| formula | case | functional | remark | result |
|---|---|---|---|---|
| ScI₃* + Al* → ScI₂* + AlI* on the Al/Sc-terminated Al₃Sc(111) surface | - | optB88-vdW//rev-vdW-DF2 | this method puts whole depositions too far uphill | ΔE of reaction with adsorbates at infinite separation 0.92 eV |
| reaction of adsorbed Si₃H₈ with adsorbed Cl to form adsorbed SiH₃SiH₂SiH₂ and adsorbed HCl on the Si-terminated (10-12) facet of NbSi₂ | - | optB88-vdW//rev-vdW-DF2 | not checked against measurements | ΔE of reaction with adsorbates at infinite separation 0.71 eV |
| Rh(CH₂CHCH₂)₂(CH₂CHCH)(a) → Rh(CH₂CHCH₂)₂(a) + CH₂CHCH(a), RhAl(110), Al/Rh termination | - | rev-vdW-DF2 | this method puts whole depositions too far uphill | ΔE of reaction with adsorbates at infinite separation -0.23 eV |
| the reaction C2H6* → C2H5* + H* on Si-terminated CoSi2(111) | - | optB88-vdW//rev-vdW-DF2 | not checked against measurements | ΔE of reaction with adsorbates at infinite separation -0.07 eV |
| reaction Ru(Me-amd)* + O* → Ru* + CH3NC(CH3)(O)NCH3* on Ru(10-15) | Me-amd: N,N'-dimethylacetamidinate | RPBE//rev-vdW-DF2 | this method puts whole depositions too far uphill | ΔE of reaction with adsorbates at infinite separation 2.02 eV |
| otherwise H-passivated Si(001)-2×1 surface | reaction GeCl2(g) → GeCl2* (addition to dangling bonds; the Ge atom bridges the two sites) at the two atoms of one dimer (bare Ge and bare Ge), A = 2.36 nm² per surface cell | HSE06-D3(BJ)//r2SCAN+rVV10 | not checked against measurements | ΔE_rxn from the separated reactants to the product -1.62 eV |
| amorphous SiO₂ (OH/Si = 1/6, modeled as Si₃₆O₇₅H₆) | reaction Si-O + H2O → Si-OH + H-O of one molecule with one Si-O bond, one site picked for a low-lying product, d(Si–O) = 1.62 Å, ∠Si–O–Si = 152°, attacked Si bound to 4 O, leaving O to 2 Si | r2SCAN+rVV10 | this method missed its lab check on reaction energies; the glass is a bond-switching model | ΔE_rxn (vs. free molecule + empty glass, negative = favourable) -0.86 eV |
| reaction Al(CH3CH(CH2)CH3)3I* → Al(CH3CH(CH2)CH3)2I* + CH3CH(CH2)CH3* on Al-terminated γ-TiAl(110) | - | optB88-vdW//rev-vdW-DF2 | this method puts whole depositions too far uphill | ΔE of reaction with adsorbates at infinite separation -0.16 eV |
| H/Si(110) (1 H on each first-layer Si) | reaction Si-H* + SiMe3(NMe2) → Si-NMe2* + SiHMe3 (SiMe3(NMe2) = (dimethylamino)trimethylsilane), A = 1.25 nm² per cell | optB88-vdW//r2SCAN+rVV10 | not checked against measurements | reaction energy from the separated reactants to the adsorbed products -0.28 eV; overall energy change of reaction from isolated reactants to isolated products 0.16 eV; desorption energy of the gaseous by-product 0.44 eV |
| NC(O)O* dissociation to NCO* + O* at the (111) surface of copper | - | RPBE//rev-vdW-DF2 | not checked against measurements | ΔE of reaction with adsorbates at infinite separation -0.81 eV |
| SiH₂N(CH₃)₂* → N(CH₃)₂* + SiH₂* step on Si-terminated RhSi(011), MnP prototype, with b < a < c | - | optB88-vdW//rev-vdW-DF2 | not checked against measurements | ΔE of reaction with adsorbates at infinite separation 0.52 eV |
| the reaction MoHCp2* → MoCp2* + H* on Si-terminated tetragonal MoSi2(112) | - | rev-vdW-DF2 | this method puts whole depositions too far uphill | ΔE of reaction with adsorbates at infinite separation -0.37 eV |
| a-Si₃N₄ with 4.3 NH₂/nm² and 4.3 NH/nm² | reaction N-H* + HfCpCl3 → N-HfCl3* + CpH (HfCpCl3 = trichloro(cyclopentadienyl)hafnium), A = 1.16 nm² per cell | ωB97M-V//r2SCAN+rVV10 | not checked against measurements; its edge-sharing tetrahedra may be unusually reactive; one patch of a glass that a learned potential made; the slab has a lower form | reaction energy from the separated reactants to the adsorbed products -0.95 eV; overall energy change of reaction from isolated reactants to isolated products -0.41 eV; desorption energy of the gaseous by-product 0.53 eV |
| adsorbate-free GaSb(110) | reaction In (adatom) + Ga (top layer) → In (top layer) + Ga (adatom) (an adatom's exchange into the top layer), A = 1.58 nm² per surface cell | HSE06-D3(BJ)//r2SCAN+rVV10 | not checked against measurements | energy of the products relative to the reactants 0.30 eV |
| the reaction CpH* → (Cp)* + H* on Hf/N-terminated HfN(100) | - | RPBE//rev-vdW-DF2 | not checked against measurements; the program warned about an electronic state | ΔE of reaction with adsorbates at infinite separation -0.65 eV |
| TiN(111), with a full layer of O in the places of the next N, and H on one O in three, carrying the product of O-H* + RuO4 → O* and (RuO4·H)* | reaction RuO3(OH)* + H2 → (RuO3(OH)·H2)* (with its H-H bond parted), A = 0.93 nm² per cell | r2SCAN+rVV10 | not checked against measurements; a structure isn't fully relaxed; other bonds change too; the path runs on past a lower product; the reference surface relaxed to a lower form | reaction energy from the separated reactants to the adsorbed products, with the surface annealed -1.50 eV |
| reaction of adsorbed EtCp with adsorbed O to form cyclo[C(CHCH₃)CHCHCHCH]* and OH* on the Rh(211) surface | - | RPBE//rev-vdW-DF2 | not checked against measurements | ΔE of reaction with adsorbates at infinite separation -0.16 eV |
| dissociation of adsorbed SiHF₃ into adsorbed SiF₃ and an adsorbed H atom on Si-terminated IrSi(011) (axes b < a < c) | - | rev-vdW-DF2 | not checked against measurements | ΔE of reaction with adsorbates at infinite separation -1.28 eV |
| amorphous SiO₂ with 4.1×10¹⁴ OH/cm² | reaction O-H* + Ru(tmm)(CO)3 → O-Ru(CO)3(tmm·H)* (Ru(tmm)(CO)3 = tricarbonyl(trimethylenemethane)ruthenium) at a full inhibitor layer of trimethoxy(phenyl)silane (bound by SiPh(OMe)3 + H* → SiC8H11O2* + CH4O; 2.1 per nm²), less one molecule per cell,, A = 1.45 nm² per cell | r2SCAN+rVV10 | not checked against measurements; one patch of a glass that a learned potential made; the reference layer relaxed to a lower form; the slab has a lower form | reaction energy from the separated reactants to the adsorbed products -0.62 eV |
| H-precovered AlN(0001), reaction site excepted | reaction H2(g) + Cl* → H* + HCl(g) (exchange with a surface group; the molecule's H atom bonds to the surface group's Cl atom, and the rest of the molecule stays on the surface) at a surface Al atom, 3/4 ML H, with an H-terminated Al neighbour, 1.00 nm² supercell | RPBE//r2SCAN+rVV10 | not checked against measurements | reaction energy after desorption of the gaseous product, relative to the separated reactants 1.28 eV |
| *AlClI → *AlCl + *I on the Al/Ni-terminated NiAl(110) facet | - | optB88-vdW//rev-vdW-DF2 | this method puts whole depositions too far uphill | ΔE of reaction with adsorbates at infinite separation -0.06 eV |
| the reaction SiF2* → SiF* + F* on Ir(211) | - | r2SCAN+rVV10//rev-vdW-DF2 | not checked against measurements | ΔE of reaction with adsorbates at infinite separation -0.15 eV |
| amorphous Al₂O₃ with 7.2×10¹⁴ OH/cm² | reaction AlMe3 → AlMe2* + Me* (AlMe3 = trimethylaluminium) at a full inhibitor layer of acetic acid (bound by AcOH + OH* → C2H3O2* + H2O; 5.4 per nm²), less one molecule per cell,, A = 1.11 nm² per cell | optB88-vdW//r2SCAN+rVV10 | not checked against measurements; one patch of a glass that a learned potential made; other bonds change too; the reference layer relaxed to a lower form; the slab has a lower form | reaction energy from the separated reactants to the adsorbed products 0.15 eV |
| decomposition of adsorbed Mo(NH)F₃ to adsorbed MoF₃ and NH over the Mo/N-terminated (001) surface of β-Mo₂N | - | optB88-vdW//rev-vdW-DF2 | this method puts whole depositions too far uphill | ΔE of reaction with adsorbates at infinite separation 0.62 eV |
| dissociation of adsorbed SiHCl₃ into adsorbed SiHCl₂ and an adsorbed Cl atom on Si-terminated PtSi(011) (axes b < a < c) | - | r2SCAN+rVV10//rev-vdW-DF2 | not checked against measurements | ΔE of reaction with adsorbates at infinite separation -1.63 eV |
| CH₂CHCH₂* dissociation to CH₂CCH₂* + H* at the (111) surface of molybdenum | - | rev-vdW-DF2 | not checked against measurements | ΔE of reaction with adsorbates at infinite separation -0.09 eV |
| Cl atom transfer from adsorbed WO₂Cl to the Si-terminated (112) surface of tetragonal WSi₂, leaving WO₂* | - | r2SCAN+rVV10//rev-vdW-DF2 | this method puts whole depositions too far uphill; the surface itself rearranges | ΔE of reaction with adsorbates at infinite separation -0.09 eV |
| amorphous Ta₂O₅ with 4.7×10¹⁴ OH/cm² | reaction O-H* + MoO2Cl2 → O-MoO2Cl* + HCl at a full inhibitor layer of butanethiol (bound by BuSH + OH* → C4H9S* + H2O; 3.1 per nm²), less one molecule per cell,, A = 1.27 nm² per cell | rev-vdW-DF2//r2SCAN+rVV10 | not checked against measurements; one patch of a glass that a learned potential made; the separated products may be too high; the slab has a lower form | overall energy change of reaction from isolated reactants to isolated products -0.24 eV |
| Si₃₂P₄O₇₄ supercell representing PSG with Si/P = 8 | reaction Si-O + HF → Si-F + H-O of one molecule with one Si-O bond, one site picked for a low-lying product, d(Si–O) = 1.63 Å, ∠Si–O–Si = 156°, attacked Si bound to 4 O, leaving O to 2 Si | r2SCAN on r2SCAN+rVV10 geometries | the same calculation in r2SCAN+rVV10 missed its lab check on reaction energies; the glass is a bond-switching model | ΔE_rxn (vs. free molecule + empty glass, negative = favourable) -0.83 eV |
| clean W(110) surface | reaction HfCl4 → HfCl3* + Cl* at a full inhibitor layer of C6H6 (bound by C6H6 → C6H5* + ½ H2; 2.7 per nm²), A = 1.48 nm² per cell | optB88-vdW//r2SCAN+rVV10 | not checked against measurements | reaction energy from the separated reactants to the adsorbed products -0.45 eV |
| surface reaction SiH₂CH₃(a) → SiHCH₃(a) + H(a) on the Si termination of TiSi(210) (unit cell axes b < c < a) | - | RPBE//rev-vdW-DF2 | not checked against measurements | ΔE of reaction with adsorbates at infinite separation 0.17 eV |
| elementary step CH₃N(CH)NH₂* + * → CH₃NCH* + NH₂* on Co(0001) | - | r2SCAN+rVV10//rev-vdW-DF2 | not checked against measurements | ΔE of reaction with adsorbates at infinite separation -1.66 eV |